[DFT-r2SCAN] Ta4CN3 [Pmm2]: EPC constant λ = 0.321, conduction-electron mean free path at 300 K = 5.859 nm
[DFT-PBEsol] PtPd2Sc3 [P4/mmm]: bulk modulus = 132 GPa
[DFT-PBEsol] Cr2SnGe3 [Amm2] (remark: doubtful: it relaxed to a cell whose proportions differ from the given one's by over 8%): density of states N(E) averaged over approximately E_F ± 0.4 eV = 0.441 states/eV per atom, shear modulus (VRH average) = 95.14 GPa, Young's modulus (Voigt–Reuss–Hill average) = 233.2 GPa, ω_max(Γ) of the simulation cell = 281.6 1/cm, mixing energy relative to CrSn2 and CrGe2 in the I4/mmm structure = 53.03 meV atom⁻¹, Poisson's ratio (Voigt–Reuss–Hill average) = 0.226
[DFT-r2SCAN] Cd2Si2Bi3Sb [C2] (remark: without LO-TO splitting): highest-frequency Γ mode without LO–TO splitting = 307 1/cm
[DFT-HSE06] RhTa [Cmcm]: lowest optical-branch frequency at the BZ center (negative for an imaginary mode) = 103.0 1/cm
[RPA@r2SCAN] RbN3 [P4/mmm]: formation energy = 0.00 eV per atom; vs measured: RbN3 (I4/mcm): formation enthalpy -0.29 kJ/mol
[LDA+U] K3Zn2F7 [I4/mmm]: computed minimum direct band gap = 5.513 eV
[rev-vdW-DF2] InCu3Sb2 [I4/mmm]: average volume per atom = 19.8 Å³/atom
[DFT-r2SCAN] Ca3MgSe4 [Pm-3m]: mass density = 3.829 g/cc, average nearest-neighbor distance = 2.922 Å, unit cell dimension a = 5.845 Å, mean separation ⟨d⟩ between magnesium and its 6 closest neighbors = 2.922 Å, mean separation ⟨d⟩ between calcium and its 6 closest neighbors = 2.922 Å
[OFR2] SnHgSe [Cmme]: density of states N(E) averaged over approximately E_F ± 0.2 eV = 0.126 states/eV per atom
[DFT-PBEsol] Hg6MgTe7 [R3m], [0001] axis strained by +1.6%, remaining dimensions unchanged (remark: without LO-TO splitting): highest-frequency Γ mode without LO–TO splitting = 246 1/cm
[DFT-r2SCAN] Ca2SrSe3 [P-3m1]: average volume per atom = 27.8 Å³/atom
[DFT-r2SCAN] beta-WB, uniaxially strained by +2.4% along [010]: lowest optical-branch frequency at the BZ center (negative for an imaginary mode) = 144.5 1/cm
[r2SCAN+D3(BJ)] In4Se5S [Cm], +1.2% uniaxial strain along [010]: elastic strain energy = 0.986 meV atom⁻¹, uniaxial stress σ (positive in tension) = 1.021 GPa
[r2SCAN+SOC] ordered Sr0.25Ca0.75AuP [C2/m]: mixing energy relative to SrAuP and CaAuP in the P63/mmc structure = 5.031 meV atom⁻¹
[DFT-r2SCAN] ordered SnS0.2Se0.6Te0.2 [R3m] (remark: without LO-TO splitting): highest-frequency Γ mode without LO–TO splitting = 204 1/cm
[DFT-PBEsol] ScBiV2O8 [I-4m2]: static dielectric constant = 23.4
[revPBE0] IrLiSe2 [R-3m], -3% (11-20) biaxial strain: computed minimum direct band gap = 2.422 eV
[DFT-HSE06] BeK2RbCsAs2 [R3m]: mass density = 2.820 g/cc, average nearest-neighbor distance = 2.920 Å, unit cell dimension a = 5.804 Å, c-axis length = 27.57 Å, mean separation ⟨d⟩ between cesium and its 10 closest neighbors = 3.912 Å, mean separation ⟨d⟩ between rubidium and its 10 closest neighbors = 3.897 Å
[optB86b-vdW] NbWC [P-3m1]: density of states N(E) averaged over approximately E_F ± 0.2 eV = 0.395 states/eV per atom
[PET-OMat-S (machine-learned potential)] ErCsS2 [R-3m]: average volume per atom = 28.9 Å³/atom
[rVV10] Ti2HfS6 [P-31m], biaxially strained by -1.5% in the (0001) plane, cell otherwise fixed (remark: without LO-TO splitting): highest-frequency Γ mode without LO–TO splitting = 341 1/cm
[DFT-HSE06] bixbyite Ga2O3, 3 GPa: computed minimum direct band gap = 4.570 eV; vs measured: Ga2O3 (β, C2/m) at ambient pressure: smallest direct gap 4.9 eV (ARPES)
[DFT-PBEsol] Ag2MnPbTe4 [I-42m], on the lattice of Ag2HgPbTe4: density of states N(E) averaged over approximately E_F ± 0.2 eV = 0.481 states/eV per atom, spin polarization around the Fermi energy = 40.85 %, largest atomic spin magnetic moment = 3.727 μB